First-principles data

Q: What does r2SCAN give for a Mn-on-Co substitution in tetragonal Cu4Ni3Co (space group P-4m2, no. 115) (1 in 4)?
A: The substitution energy is -0.9 eV.

Task: estimate the r2SCAN+rVV10 result for a neutral Ni monovacancy in cubic Ni2Mo3N (space group P4_132, no. 213) (24-atom cell) (remark: doubtful: the average over energy may be far from the value at the Fermi level itself, and can even change the other way).
Answer: density of states within about 0.4 eV of the Fermi level 0.637 states/eV per atom

Q: What does r2SCAN give for monoclinic AgBaF6 (space group C2/m, no. 12)?
A: The volume is 15 Å³/atom.

Q: What does r2SCAN give for orthorhombic CdAg2GeSeTe3 (space group Ama2, no. 40)?
A: The lattice constant a is 8.910 Å, the lattice constant b is 8.776 Å, the lattice constant c is 12.59 Å, the density is 5.820 g/cm³, the mean distance to the nearest neighbour is 2.603 Å and the mean distance from Se to its 4 nearest neighbours is 2.622 Å.